{"formula": "La5YAl6", "sg": "Immm", "xc": "r2SCAN", "absorption of a small sphere in water (400 to 700 nm) [μm²/μm³]": 13, "absorption of a small sphere in water (700 to 1350 nm) [μm²/μm³]": 3.1}
{"formula": "Sr₂YCu₂AlO₇", "sg": "Ima2, orthorhombic", "xc": "r2SCAN shifted to the HSE06 gap", "refractive index at 589 nm (along a)": 1.88, "refractive index at 589 nm (along b)": 2.36, "refractive index at 589 nm (along c)": 2.33}
{"formula": "Sc₈Sb₃PTe₄", "sg": "R3̄m, rhombohedral", "xc": "r2SCAN", "formation energy [eV/atom]": -1.31}
{"formula": "AgCdInS3", "sg": "Cm", "xc": "r2SCAN+rVV10", "electrons per atom (filled shells, In 5p)": 1.5, "electrons per atom (filled shells, S 3p)": 4.9, "band centre from the valence band top (filled shells, S 3p) [eV]": -3.10}
{"formula": "NH₄(C₂HO₄)(C₂H₂O₄)·2H₂O", "sg": "P1̄, triclinic", "xc": "r2SCAN+rVV10 shifted to the HSE06 gap", "refractive index at long wavelengths": 1.57, "electronic permittivity": 2.45, "refractive index at 589 nm": 1.58, "birefringence at long wavelengths": 0.180, "birefringence at 589 nm": 0.191, "Abbe number": 55}
{"formula": "K₃PtHS₂O₆Cl₂", "sg": "Cmc2₁, orthorhombic", "xc": "r2SCAN", "distance to the next valence band [eV]": 0.00}
{"formula": "SnGeOF₂", "sg": "C2/m, monoclinic", "xc": "r2SCAN+rVV10", "shear modulus [GPa]": 14.4, "Young's modulus [GPa]": 35.2, "Poisson ratio": 0.22, "density [g/cm³]": 4.78, "hydrostatic bulk modulus [GPa]": 19.2, "universal anisotropy index": 1.1}
{"formula": "YCuZnGa2", "sg": "I-4m2", "xc": "r2SCAN", "absorption of a small sphere in water (400 to 700 nm) [μm²/μm³]": 19, "absorption of a small sphere in water (700 to 1350 nm) [μm²/μm³]": 6.9}
{"formula": "MgPTe₃", "sg": "R3̄, rhombohedral", "xc": "r2SCAN+rVV10", "mean Bader charge (Mg) [e]": 1.63, "mean Bader charge (P) [e]": -0.17, "mean Bader charge (Te) [e]": -0.49}
{"formula": "calcite-type VBO₃", "xc": "r2SCAN+U shifted to the HSE06 gap", "onset of direct absorption at 1 per μm [eV]": 3.14, "theoretical onset above band gap [eV]": 0.32, "onset of direct absorption at 10 per μm [eV]": 3.50, "direct absorption at 589 nm [per μm]": 0.00, "efficiency of an ideal solar cell 0.5 μm thick by direct absorption [%]": 3.3}
{"formula": "NbMnSi", "sg": "P4/nmm, tetragonal", "xc": "r2SCAN", "interband ε2 (3 eV)": 18, "interband ε2 (5 eV)": 8.7}
{"formula": "Cs₃Ca₂USe₆", "sg": "C2/m, monoclinic", "xc": "r2SCAN+rVV10", "nearest neighbours (U–Se) [Å]": 2.78, "nearest neighbours (Ca–Se) [Å]": 2.97, "nearest neighbours (Cs–Se) [Å]": 3.54}
{"formula": "Pt₃AgB", "sg": "Imm2, orthorhombic", "xc": "r2SCAN", "volume [Å³/atom]": 14.3}
{"formula": "CaLaFeMoO₆", "sg": "Pc, monoclinic", "xc": "r2SCAN+U", "nearest neighbours (Fe–O) [Å]": 1.99, "nearest neighbours (Mo–O) [Å]": 1.99, "nearest neighbours (Ca–O) [Å]": 2.37, "nearest neighbours (La–O) [Å]": 2.39}
{"formula": "Ir₆InB₅", "sg": "C2/m, monoclinic", "xc": "r2SCAN", "states at Fermi level with spin-orbit coupling [per eV per atom]": 0.36}
{"formula": "BaY2O4", "sg": "Pnma", "xc": "r2SCAN", "field gradient Vzz (Ba) [×10²¹ V/m²]": -9.90, "field gradient's asymmetry (Ba)": 0.33, "quadrupole coupling size (Ba) [MHz]": 56.5, "highest NQR line (Ba) [MHz]": 28.8}
{"formula": "BiNi₂Te₂", "sg": "R3̄m, rhombohedral", "xc": "r2SCAN+rVV10", "resistivity times mean free path along worst axis [×10⁻¹⁶ Ω m²]": 15.5}
{"formula": "NbNi₁₅Ge₄", "sg": "P4/mmm, tetragonal", "xc": "r2SCAN", "resistivity times mean free path along worst axis [×10⁻¹⁶ Ω m²]": 109}
{"formula": "ZrTi₄Ir", "sg": "C2/m, monoclinic", "xc": "r2SCAN", "bulk modulus [GPa]": 135}
{"formula": "Ti₃Ni", "sg": "Pm3̄n, cubic", "xc": "r2SCAN", "interband ε2 (3 eV)": 14, "interband ε2 (5 eV)": 9.9}
{"formula": "In₆SnI₈", "sg": "R3̄, rhombohedral", "case": "119Sn Mössbauer spectrum", "xc": "r2SCAN+rVV10", "isomer shift against CaSnO3 or SnO2 (Sn) [mm/s]": 3.98, "quadrupole splitting (Sn) [mm/s]": -0.09, "field gradient Vzz (Sn) [×10²¹ V/m²]": 1.08, "field gradient's asymmetry (Sn)": 0.00}
{"formula": "Hf₂FeSb", "sg": "P2₁/m, monoclinic", "xc": "r2SCAN", "formation energy [eV/atom]": -0.34}
{"formula": "AgGaO(SO₄)", "sg": "C2/c, monoclinic", "xc": "r2SCAN", "electrons per atom (filled shells, S 3p)": 1.2, "band centre from the valence band top (filled shells, S 3p) [eV]": -7.86, "electrons per atom (filled shells, O 2p)": 4.9, "band centre from the valence band top (filled shells, O 2p) [eV]": -4.26}
{"formula": "C₁₂H₁₇FN₂O₃", "sg": "P1̄, triclinic", "xc": "r2SCAN+rVV10", "electron effective mass [m_e]": 2.50}